First-principles data

tetragonal BeGaAlSiN4 (I-4, no. 82); r2SCAN; heat of formation: -1.24 eV per atom